We ran derived from HSE06, and from the study of doping limits (r²SCAN+rVV10, against HSE06's band edges) on potassium tetrabromoplatinate(II) (space group P4/mmm, no. 123) and found that its Fermi energy range ΔE_F between the two doping limits is 1.64 eV.
When Zn₃AsICl₂ (space group Pm, no. 6) is calculated with derived from HSE06, and from the study of doping limits (r²SCAN+rVV10, against HSE06's band edges), the Fermi energy range ΔE_F between the two doping limits is 1.83 eV.